Computed values

crystal, system, method, length of the first reactant's copper–oxygen bond undergoing reaction [Å], Mayer bond order (MBO) of the reactive Cu–O bond in the first reactant, Cu Hirshfeld charge (first reactant) [e], reacting B-H bond distance in reactant 2 [Å], MBO of the reacting B–H bond in reactant 2, "q(B) (Hirshfeld, second reactant) [e]"
gas-phase ligand exchange Cu(hfac)(vtms) + BH3 → CuH(vtms) + BH2OC(CF3)(CHC(CF3)(O)), "hfac: hexafluoroacetylacetonate, vtms: vinyltrimethylsilane, SiC5H12", ωB97X-D3(BJ), 1.97, 0.84, 0.46, 1.20, 0.98, 0.18